## hexagonal Hg₂Na (space group P6/mmm)
GGA-PBE results
density ρ: 9.007 g/cm3
mean nearest-neighbour (NN) spacing: 3.115 angstrom
lattice parameter along the a axis: 5.198 angstrom
c: 3.342 angstrom
average Na-site bond length (14 nearest neighbors): 3.422 angstrom
expt.: density = 9.96 g/cm³ (modified AlB2 type, X-ray density from lattice parameters), a = 5.029, c = 3.23 Å (modified AlB2 type)